First-principles data

Q: What does ωB97M-V/SMD//B3LYP-D4 give for HF₂⁻-mediated Ti–O bond cleavage in the Ti(OSiH₃)₂(OH)-OSiH₃ cluster model of titanium silicate in aqueous solution (3 additional explicit water molecules, 1 M etchant, pathway in which the metal first binds the incoming group) (remark: this method missed its lab check; the change with temperature is unreliable; rough, as its top isn't a saddle; the metal has fewer neighbors than in many solids, so may react far more easily than its film; the metal may hold too few waters; ωB97M-V's barriers on metals are below measured ones; forms with a further bridge, which can be much lower, were left out)?
A: The Gibbs energy barrier at 80 °C (largest rise from the reactants or any minimum reached first) is 45.8 kJ/mol and the log10 of the Eyring rate per bond in s⁻¹ (80 °C, 1 mol/L of etchant) is 6.1.

Task: estimate the transition-state theory on r²SCAN+rVV10 result for the ligand transfer F* + SiCl(CH3)3 → Cl* + SiF(CH3)3, which hands Cl to a top Hf atom (originally bonded to 6 F) on amorphous-phase HfF₄ (simulation cell with a 1.39 nm² cross-section parallel to the surface) (remark: this method missed its lab check on barriers; one site of one small amorphous model).
Answer: log10 of the rate constant of crossing the barrier in s⁻¹ (from the adsorbed state, 150 °C) 5.4, log10 of the rate constant of crossing the barrier in s⁻¹ (from the adsorbed state, 250 °C) 6.8 and log10 of the rate constant of crossing the barrier in s⁻¹ (from the adsorbed state, 350 °C) 7.7

Task: estimate the PBEsol on HSE06 geometries result for Au substituting for Ga in beta-gallium sesquioxide (space group C2/m) (charge -1, spin 1/2, on the Ga site with 6 O at a mean 2.00 Å, about C1 symmetry, nucleus: Au with 5 O at 2.09 to 2.42 Å, part of the defect and with the most spin) (remark: transition-metal guests' couplings missed their lab check; the orbital term is left out, and may be large).
Answer: isotropic ¹⁹⁷Au hyperfine coupling a -121 MHz and axial ¹⁹⁷Au hyperfine coupling b (A∥ = a + 2b) -23.7 MHz

Task: estimate the CCSD(T)//ωB97X-D3(BJ) result for the gas-phase dissociative ionization e⁻ + La(NHMe)3 → La(NHMe)2 + NHMe⁺ (rearranged) + 2 e⁻ (remark: not checked against measurements).
Answer: thermochemical threshold energy at 0 K 9.61 eV

Task: estimate the PBEsol result for the (110) 180° domain wall in orthorhombic Pca21 HfO₂ (tetragonal pattern kept, polar layers in register) (remark: not checked against measurements).
Answer: wall energy 363.8 mJ/m², barrier for the whole wall to move one step (with oxygen crossing the cation plane) 622.8 mJ/m² and change in polarization across the wall (with oxygen crossing the cation plane) 135.6 μC/cm²

Task: estimate the HSE06 result for Rh substituting for In in bixbyite diindium trioxide (charge +2, spin 1, on the In site with 6 O at a mean 2.18 Å, about Ci symmetry, nucleus: O with 4 In at 2.10 to 2.29 Å, 3.99 Å from the atom with the most spin, mean of 2 alike).
Answer: net p spin on the atom (in its PAW sphere) 0.028 electrons

Q: What does r²SCAN on HSE06 geometries give for Cl on O's site next to Si on Zr's site in monoclinic ZrO2 (space group P21/c) (charge 0, spin 1/2, on the O site with 3 Zr at a mean 2.09 Å, about C1 symmetry, nucleus: Zr with 7 O at 2.05 to 2.31 Å, 3.3 Å from the atom with the most spin) (remark: hardly checked against measurements for such a metal; this charge is never the stable one; the orbital term is left out, and may be large; the isotropic part lacks core polarization; in a test radical the isotropic part was over 25% off the all-electron value)?
A: The axial ⁹¹Zr hyperfine coupling b (A∥ = a + 2b) is -1.11 MHz.

Q: What does r²SCAN+rVV10 give for the etch step (*N)SiF3 + Cl2(g) → *NCl + SiClF3(g) (Cl2 breaking the last Si-N back bond; once the site has reacted with 2 HF; the site also has a dative bond) on β-phase Si₃N₄ (0001) surface functionalized with NH₂ at 6.0 groups/nm² and NH at 6.0 groups/nm² (computational cell spanning 1.50 nm² in the surface plane) (remark: this method missed its lab check on barriers; a higher saddle may lie on the way; a lower path may exist; other bonds change too; the reference surface relaxed to a lower form)?
A: The activation barrier (from the adsorbed state) is 1.19 eV, the transition-state energy (relative to the separated reactants) is 0.80 eV and the overall barrier (largest rise from any state to a later one, desorption included) is 1.19 eV.

Q: What does HISS give for Cu substituting for Si in zinc blende SiGe (ordered alloy, total magnetic moment 0 μB for q = -1 and 1 μB for q = -2) (remark: the spin is unsure)?
A: The mass-weighted displacement ΔQ between the charge states (-1/-2) is 1.74 amu^½ Å and the largest displacement of an atom between the charge states (-1/-2) is 0.07 Å.

Task: estimate the rev-vdW-DF2 result for cyclo[CCHCHCHCH] adsorbed on Al-terminated RuAl(100) precovered with 3.7 I per nm² (1.07 nm² of surface per periodic cell) (remark: this method missed its lab check on clean surfaces).
Answer: formation energy (against CH4(g) and H2(g)) 5.60 eV and change in adsorption energy from the clean surface (positive if weaker) 0.28 eV

Q: What does r²SCAN+rVV10 with HSE06 band edges give for interstitial Cl in Al₂SbAs (space group P4̄m2) (chemically ordered alloy, elemental reservoirs (Δμi = 0 for all species)) (remark: a lower state may be missing; not checked against measurements)?
A: The formation energy with Fermi level in mid gap is 0.45 eV and the most stable charge with Fermi level in mid gap is -1 e.

Task: estimate the r²SCAN ΔSCF on r²SCAN+rVV10 geometries result for a surface O atom (bonded to H and 3 La; donating an H bond to Br; 0.4 Å above the adsorbate-free surface's top heavy atom) beside reacted HBr (split into Br (on La) and H (on O)) on bare hexagonal La2O3(0001) (coverage 0.83 per nm²) (remark: its lab check passed, but had no case like this; the substrate's O line converged slowly; other products may be lower).
Answer: initial-state part of the O 1s shift (relative to the substrate's own line) 1.25 eV